DFT results

Zr5TiC6 in P-1, F substituting for C (next to 6 Zr), 1 in 18 by r²SCAN => density of states within about 0.4 eV of the Fermi level 0.173 states/eV per atom
Ti8C4O3 in C2/m, S atom occupying a C lattice site (S_C) (site 3 of 3), 1 out of 8 by HSE06 => density of states within about 0.4 eV of the Fermi level 0.331 states/eV per atom
Pd3Se4 in P-1 by PBEsol => density of states within about 0.4 eV of the Fermi level 0.485 states/eV per atom
Ta2Mo in P-3m1 by PBEsol => density of states within about 0.4 eV of the Fermi level 0.960 states/eV per atom
Mg3Y3CuSi2 in P-62m, Hf atom occupying an Y lattice site (Hf_Y), 1 out of 9 by HSE06 => density of states within about 0.4 eV of the Fermi level 0.318 states/eV per atom
Ti2WCo9 in R3m by r²SCAN => density of states within about 0.4 eV of the Fermi level 0.979 states/eV per atom
BaTiPt in P4/nmm, Ni substituting for Pt, 1 in 8 by PBEsol (remark: doubtful: it relaxed to a cell whose proportions differ from the given one's by over 8%) => density of states within about 0.4 eV of the Fermi level 1.070 states/eV per atom
Ba4SbS2 in Cmcm by r²SCAN => density of states within about 0.4 eV of the Fermi level 0.551 states/eV per atom
SrY3Zn4 in P4/mmm, Ba atom occupying a Sr lattice site (Ba_Sr), 1 out of 4 by PBEsol => density of states within about 0.4 eV of the Fermi level 0.828 states/eV per atom
Co2Pd3Si10 in Immm by vdW-DF-cx => density of states within about 0.4 eV of the Fermi level 0.224 states/eV per atom
Ba5La3S8 in R-3m, Se atom occupying a S lattice site (Se_S) (next to 4 Ba and 2 La), 1 out of 16 by HSE06 => density of states within about 0.4 eV of the Fermi level 0.281 states/eV per atom
Sc9Ga3O2 in P-3m1, Pb atom occupying a Ga lattice site (Pb_Ga) (site 2 of 2), 1 out of 6 by PBEsol => density of states within about 0.4 eV of the Fermi level 0.859 states/eV per atom
Ba2IrO4 in I4/mmm by optB86b-vdW => density of states within about 0.4 eV of the Fermi level 0.489 states/eV per atom
La3Pt2In3 in P-62m by r²SCAN => density of states within about 0.4 eV of the Fermi level 0.597 states/eV per atom
Hf5Ru6Sn in Immm by r²SCAN+SOC => density of states within about 0.4 eV of the Fermi level 0.155 states/eV per atom
Sr4MoVO8 in Cmmm, neutral Sr monovacancy (v_Sr) (site 2 of 2), supercell of 28 atoms by PBEsol => density of states within about 0.4 eV of the Fermi level 0.331 states/eV per atom, largest spin moment on one atom 0.559 μB
MoB3 (molybdenum triboride) in R-3m by TM => density of states within about 0.4 eV of the Fermi level 0.116 states/eV per atom
Ti3AuN2 in P63/mmc by PBEsol => density of states within about 0.4 eV of the Fermi level 0.567 states/eV per atom
Tb4PtGa12 in Im-3m, Al atom occupying a Ga lattice site (Al_Ga) (12-fold site), 1 out of 24 by PBEsol => density of states within about 0.4 eV of the Fermi level 1.571 states/eV per atom, spin polarisation near the Fermi level -84.60 %, net spin moment of the cell 47.08 μB, largest spin moment on one atom 5.894 μB
SrMgCu10 in Pmmm, neutral Cu monovacancy (V_Cu) (site 3 of 5), supercell of 24 atoms by r²SCAN+SOC => density of states within about 0.4 eV of the Fermi level 0.325 states/eV per atom
V3B2 in P4/mbm, Ag substituting for V (6-fold site), 1 in 18 by rVV10 => density of states within about 0.4 eV of the Fermi level 0.462 states/eV per atom
ordered W0.5Mo2.5Al in P-4m2, neutral Mo antisite on the Al site (Mo_Al), supercell of 32 atoms by HSE06 => density of states within about 0.4 eV of the Fermi level 0.415 states/eV per atom
ScMnRuSi2 in I-4m2, neutral Si monovacancy (V_Si), supercell of 25 atoms by PBEsol => density of states within about 0.4 eV of the Fermi level 0.643 states/eV per atom, spin polarisation near the Fermi level -1.13 %, net spin moment of the cell 13.21 μB, largest spin moment on one atom 2.688 μB
Ru2NiB2 in P4/mbm, Al atom occupying a Ni lattice site (Al_Ni), 1 out of 8 by optB88-vdW => density of states within about 0.4 eV of the Fermi level 0.661 states/eV per atom